DFT results

Calculations on Ni₂PtB (#63) with r²SCAN yield an E_f of -0.24 eV atom⁻¹.